According to r²SCAN+rVV10, one Pd atom on a free-standing trigonal-prismatic (1H) MoS₂ monolayer missing one S atom from its upper face (adatom arriving from the upper side, at its relaxed position) has a net atomic charge of Pd from Bader analysis of -0.16 e, a local magnetic moment on the Pd atom from Hirshfeld partitioning of 0.00 μB, a net magnetic moment (spin) of 0 μB and a shortest palladium–molybdenum distance of 2.65 Å.
According to r2SCAN, Pd substituting for Ru at the unstable stacking fault for 1/3[-12-10] slip on (10-10) in Ru in P6₃/mmc, no. 194 has a Bader charge of Pd at the site nearest the fault plane of -0.27 e, a nearest-neighbour distance of Pd at the site closest to the fault plane of 2.576 Å, a palladium Bader net charge away from the fault (bulk-like site) of -0.28 e, a nearest-neighbor distance of Pd far from the fault of 2.67 Å and a relaxation volume at a bulk-like site far from the fault plane of 1.2 Å³.